Q: What does N12 give for a neutral Sc-on-Ga antisite (site 2 of 3) in Sc6InGa5 in Immm (24-atom cell, from the pure elements) (remark: doubtful: it includes the strain energy of another functional's geometry)?
A: The energy of formation is 0.8 eV.

Q: What does DFT-PBEsol give for a neutral vacant Ti site (Va_Ti) in Ti-Ta-Co-Al compound TiTaCo2Al4 in P4mm, no. 99 (32 atoms per supercell, pure elements as reference)?
A: The energy of formation is 3.0 eV.